Within HISS, interstitial H in amorphous Ga-Zn-O with an Ga/Zn atomic ratio of 1/2 (EF at the CBM, referenced to ½H₂) (remark: a learned potential made the glass; not checked against measurements) is found to have a standard deviation over samples of the formation energy at the most stable site (charge +1) of 0.28 eV and a standard deviation over samples of the formation energy at the most stable site (charge -1, counting only the hydride at -1) of 0.22 eV.

oxygen vacancy (V_O) in amorphous indium gallium zinc oxide with In:Ga:Zn = 5:1:6 (EF at the CBM, referenced to ½O₂) was studied in HISS (remark: a learned potential made the glass; not checked against measurements), where its standard deviation over samples of the formation energy at the most stable site (charge +2) equals 0.40 eV and its standard deviation over samples of the formation energy at the most stable site (charge 0) equals 0.27 eV.